Calculated properties

CoCp(CO)2 adsorbed on hydroxylated rutile SnO2(110), with 4.7 terminal OH and 4.7 bridging OH per nm², coverage 0.78 per nm², intact / r2SCAN+rVV10 (remark: the gap nearly closes, so it's sensitive to the cell and method) / sum of the net atomic Bader charges over the adsorbate: 0.03 e / adsorption-induced vacuum level shift: -0.35 eV
CH3NHC adsorbed on Si-terminated MnP-type RhSi(011) (axes b < a < c) / rev-vdW-DF2 / Bader net charge Q_ads: -0.50 e / ΔΦ (after minus before adsorption) at one adsorbate per 1.58 nm²: -0.73 eV / highest unscaled harmonic adsorbate frequency ω_max: 3390 cm-1
carbon adatom on the (100) face of TiN with both nitrogen and titanium in the terminating layer / rev-vdW-DF2 / Bader net charge Q_ads: -0.16 e / ΔΦ (after minus before adsorption) at one adsorbate per 1.07 nm²: 0.51 eV / highest unscaled harmonic adsorbate frequency ω_max: 963 cm-1
CH3CHOH adsorbed on Mo(110) precovered with 1.8 CH2CHCHCH2 per nm², 1.12 nm² cell / rev-vdW-DF2 / Bader net charge Q_ads: -0.54 e / work function shift upon adsorption: -0.29 eV / highest unscaled harmonic adsorbate frequency ω_max: 3488 cm-1
HCl adsorbate on the Al termination of θ-CuAl2(001) with an existing oxygen adlayer of 13.7 atoms nm⁻², 1.46 nm² cell / rev-vdW-DF2 (remark: the surface itself rearranges; the layer rearranges into a lower form than its reference; an adsorbed state may be short-lived; the layer has a lower arrangement that the search missed; may include a further rebuilding of the surface) / Bader net charge Q_ads: 0.00 e / work function shift upon adsorption: -0.14 eV / highest unscaled harmonic adsorbate frequency ω_max: 2704 cm-1
AlMe2(OiPr) adsorbed on bare Ge(100), with buckled dimers (p(2×2)), coverage 0.78 per nm², intact / r2SCAN+rVV10 / sum of the net atomic Bader charges over the adsorbate: 0.02 e / adsorption-induced vacuum level shift: -0.26 eV
RhCp adsorbed on Rh(111) precovered with 7.9 CO per nm², 1.01 nm² cell / rev-vdW-DF2 / Bader net charge Q_ads: 0.62 e / work function shift upon adsorption: -1.31 eV / highest unscaled harmonic adsorbate frequency ω_max: 3160 cm-1
incoming H atom adsorbed on Ir(111) with 3.9 C per nm² already on the surface, 1.03 nm² cell / rev-vdW-DF2 (remark: the layer rearranges into a lower form than its reference; the search may have missed a lower arrangement of the layer) / Bader net charge Q_ads: -0.05 e / work function shift upon adsorption: -0.01 eV / highest unscaled harmonic adsorbate frequency ω_max: 2128 cm-1
SiHCH3(ads) on Mo5Si3(110) with Si termination / rev-vdW-DF2 (remark: some starts fell apart, so it may be short-lived) / Bader net charge Q_ads: -0.06 e / ΔΦ (after minus before adsorption) at one adsorbate per 1.01 nm²: -0.57 eV / highest unscaled harmonic adsorbate frequency ω_max: 3032 cm-1
AlMe3 adsorbed on α-cristobalite SiO2(101) with 2.4 OSiMe3 and 2.4 OH per nm², coverage 0.61 per nm², intact / r2SCAN+rVV10 (remark: distant slab atoms move, so it may depend on the cell's size; one of several forms of this termination) / sum of the net atomic Bader charges over the adsorbate: 0.05 e / adsorption-induced vacuum level shift: 0.38 eV
CCHCCHCO adsorbed on Co(0001) / rev-vdW-DF2 / Bader net charge Q_ads: -1.45 e / ΔΦ (after minus before adsorption) at one adsorbate per 0.85 nm²: -0.25 eV / highest unscaled harmonic adsorbate frequency ω_max: 2994 cm-1
atomic Cl adsorbed on fluorinated monoclinic ZrO2(-111), with 18.0 F per nm², coverage 0.75 per nm² / r2SCAN+rVV10 (remark: the surface is metastable, as it has a lower form) / sum of the net atomic Bader charges over the adsorbate: -0.02 e / adsorption-induced vacuum level shift: -0.11 eV / size of the Hirshfeld-partitioned spin moment on the adsorbed species: 0.85 μ_B
Cr(CO)6 adsorbed on Ru(0001) precovered with 1 ML H in fcc hollows, coverage 0.99 per nm², intact / r2SCAN+rVV10 / sum of the net atomic Bader charges over the adsorbate: -0.04 e / Δφ upon adsorption: -0.08 eV
atomic Al adsorbed on Al/Ni-terminated NiAl(110) / rev-vdW-DF2 / Bader net charge Q_ads: 0.68 e / ΔΦ (after minus before adsorption) at one adsorbate per 0.94 nm²: -0.26 eV / highest unscaled harmonic adsorbate frequency ω_max: 230 cm-1
W(CO)6 on the clean bixbyite In2O3(111) surface, coverage 0.56 per nm², intact / r2SCAN+rVV10 (remark: the gap nearly closes, so it's sensitive to the cell and method; a bond of the surface opens) / sum of the net atomic Bader charges over the adsorbate: -0.11 e / adsorption-induced vacuum level shift: 0.68 eV
atomic F adsorbed on fluorinated α-Al2O3(0001), with 15.3 bridging F per nm², coverage 0.73 per nm² / r2SCAN+rVV10 (remark: the gap nearly closes, so it's sensitive to the cell and method; a bond of the surface opens) / sum of the net atomic Bader charges over the adsorbate: -0.86 e / adsorption-induced vacuum level shift: -0.03 eV / size of the Hirshfeld-partitioned spin moment on the adsorbed species: 0.00 μ_B
octafluorocyclobutane adsorbed on β-Si3N4(0001) with 6.0 NH2 and 6.0 NH per nm², coverage 0.67 per nm², intact / r2SCAN+rVV10 / sum of the net atomic Bader charges over the adsorbate: -0.07 e / adsorption-induced vacuum level shift: 0.19 eV
atomic H adsorbed on Si-terminated C54-TiSi2(111) / rev-vdW-DF2 / Bader net charge Q_ads: -0.60 e / ΔΦ (after minus before adsorption) at one adsorbate per 1.36 nm²: -0.01 eV / highest unscaled harmonic adsorbate frequency ω_max: 1397 cm-1
ScCp adsorbed on Al/Sc-terminated Al3Sc(111) / rev-vdW-DF2 / Bader net charge Q_ads: 0.76 e / ΔΦ (after minus before adsorption) at one adsorbate per 1.16 nm²: -0.60 eV / highest unscaled harmonic adsorbate frequency ω_max: 3138 cm-1
HfCl4 adsorbed on bare zinc-blende ZnS(110), coverage 0.82 per nm², intact / r2SCAN+rVV10 / sum of the net atomic Bader charges over the adsorbate: -0.03 e / adsorption-induced vacuum level shift: 0.50 eV
Hf(HBr)(NH) on Hf/N-terminated HfN(100) / rev-vdW-DF2 (remark: the program warned about an electronic state; a pose with a barely broken bond is lower; some starts fell apart, so it may be short-lived) / Bader net charge Q_ads: -0.32 e / ΔΦ (after minus before adsorption) at one adsorbate per 1.03 nm²: 0.45 eV / highest unscaled harmonic adsorbate frequency ω_max: 3426 cm-1
SiI3 on Co/Si-terminated CoSi2(110) / rev-vdW-DF2 (remark: some starts fell apart, so it may be short-lived) / Bader net charge Q_ads: -0.10 e / ΔΦ (after minus before adsorption) at one adsorbate per 1.21 nm²: -0.08 eV / highest unscaled harmonic adsorbate frequency ω_max: 387 cm-1
atomic O adsorbed on aminated monoclinic HfO2(001), with 3.8 bridging NH2 and 3.8 bridging OH per nm², coverage 0.95 per nm² / r2SCAN+rVV10 (remark: the surface is metastable, as it has a lower form; at best metastable, as a reacted form is lower in r2SCAN+rVV10; a bond of the surface opens) / sum of the net atomic Bader charges over the adsorbate: -0.74 e / adsorption-induced vacuum level shift: 0.19 eV / size of the Hirshfeld-partitioned spin moment on the adsorbed species: 0.00 μ_B
CN adsorbed on Ni/Si-terminated NiSi(010) (axes b < a < c) / rev-vdW-DF2 / Bader net charge Q_ads: -0.95 e / ΔΦ (after minus before adsorption) at one adsorbate per 1.16 nm²: 0.09 eV / highest unscaled harmonic adsorbate frequency ω_max: 1795 cm-1